PbCl2-type calcium fluoride (at 2.5 GPa) was studied in DFT-LDA (remark: doubtful: it includes the strain energy of another functional's geometry), where its H − H_fluorite equals 14.79 meV atom⁻¹.